| Formula | Case | Method | Remark | Result |
|---|---|---|---|---|
| gaseous GaF3(PMe3) | name: trifluoro(trimethylphosphine)gallium | G0W0@ωB97X-D3(BJ)//ωB97X-D3(BJ) | - | binding energy of occupied level 1 (counted from the highest, with levels of like energy grouped) 11.0 eV |
| gaseous ReO3(OH) | name: hydroxotrioxorhenium | G0W0@ωB97X-D3(BJ)//ωB97X-D3(BJ) | not checked against measurements | binding energy of occupied level 1 (counted from the highest, with levels of like energy grouped) 12.2 eV; binding energy of occupied level 2 (counted from the highest, with levels of like energy grouped) 12.4 eV; binding energy of occupied level 3 (counted from the highest, with levels of like energy grouped) 13.0 eV; binding energy of occupied level 4 (counted from the highest, with levels of like energy grouped) 13.4 eV; binding energy of occupied level 5 (counted from the highest, with levels of like energy grouped) 14.1 eV; binding energy of occupied level 6 (counted from the highest, with levels of like energy grouped) 14.9 eV |
| gaseous CFCl | name: chlorofluoromethylene | G0W0@ωB97X-D3(BJ)//ωB97X-D3(BJ) | - | binding energy of occupied level 1 (counted from the highest, with levels of like energy grouped) 11.0 eV; binding energy of occupied level 2 (counted from the highest, with levels of like energy grouped) 13.2 eV; binding energy of occupied level 3 (counted from the highest, with levels of like energy grouped) 13.4 eV; binding energy of occupied level 4 (counted from the highest, with levels of like energy grouped) 17.3 eV; binding energy of occupied level 5 (counted from the highest, with levels of like energy grouped) 18.3 eV; binding energy of occupied level 6 (counted from the highest, with levels of like energy grouped) 18.7 eV |
| gaseous ScCl2(NEt2) | name: dichloro(diethylamido)scandium | G0W0@ωB97X-D3(BJ)//ωB97X-D3(BJ) | not checked against measurements | binding energy of occupied level 1 (counted from the highest, with levels of like energy grouped) 8.7 eV; binding energy of occupied level 2 (counted from the highest, with levels of like energy grouped) 11.1 eV; binding energy of occupied level 3 (counted from the highest, with levels of like energy grouped) 11.2 eV; binding energy of occupied level 4 (counted from the highest, with levels of like energy grouped) 11.4 eV; binding energy of occupied level 5 (counted from the highest, with levels of like energy grouped) 11.8 eV; binding energy of occupied level 6 (counted from the highest, with levels of like energy grouped) 12.3 eV |
| gaseous Ru(PhEt)(C4H6) | name: (butadiene)(ethylbenzene)ruthenium | G0W0@ωB97X-D3(BJ)//ωB97X-D3(BJ) | not checked against measurements | binding energy of occupied level 1 (counted from the highest, with levels of like energy grouped) 6.8 eV; binding energy of occupied level 2 (counted from the highest, with levels of like energy grouped) 7.2 eV; binding energy of occupied level 3 (counted from the highest, with levels of like energy grouped) 7.7 eV; binding energy of occupied level 4 (counted from the highest, with levels of like energy grouped) 8.0 eV; binding energy of occupied level 5 (counted from the highest, with levels of like energy grouped) 8.7 eV; binding energy of occupied level 6 (counted from the highest, with levels of like energy grouped) 10.3 eV |
| gaseous CoO2 | name: cobalt dioxide | G0W0@ωB97X-D3(BJ)//ωB97X-D3(BJ) | not checked against measurements; a ground state's spin is unsure; spin-contaminated | binding energy of occupied level 1 (counted from the highest, with levels of like energy grouped) 11.0 eV; binding energy of occupied level 2 (counted from the highest, with levels of like energy grouped) 11.5 eV; binding energy of occupied level 3 (counted from the highest, with levels of like energy grouped) 12.0 eV; binding energy of occupied level 4 (counted from the highest, with levels of like energy grouped) 12.0 eV; binding energy of occupied level 5 (counted from the highest, with levels of like energy grouped) 12.3 eV; binding energy of occupied level 6 (counted from the highest, with levels of like energy grouped) 12.3 eV |
| gaseous AsHF | name: fluorohydridoarsenic | G0W0@ωB97X-D3(BJ)//ωB97X-D3(BJ) | not checked against measurements | binding energy of occupied level 1 (counted from the highest, with levels of like energy grouped) 9.4 eV; binding energy of occupied level 2 (counted from the highest, with levels of like energy grouped) 11.4 eV; binding energy of occupied level 3 (counted from the highest, with levels of like energy grouped) 11.8 eV; binding energy of occupied level 4 (counted from the highest, with levels of like energy grouped) 14.9 eV; binding energy of occupied level 5 (counted from the highest, with levels of like energy grouped) 15.4 eV; binding energy of occupied level 6 (counted from the highest, with levels of like energy grouped) 15.8 eV |
| gaseous GeF2Cl | name: chlorodifluorogermyl radical | G0W0@ωB97X-D3(BJ)//ωB97X-D3(BJ) | not checked against measurements | binding energy of occupied level 1 (counted from the highest, with levels of like energy grouped) 10.9 eV; binding energy of occupied level 2 (counted from the highest, with levels of like energy grouped) 12.9 eV; binding energy of occupied level 3 (counted from the highest, with levels of like energy grouped) 13.1 eV; binding energy of occupied level 4 (counted from the highest, with levels of like energy grouped) 14.5 eV; binding energy of occupied level 5 (counted from the highest, with levels of like energy grouped) 15.0 eV; binding energy of occupied level 6 (counted from the highest, with levels of like energy grouped) 15.2 eV |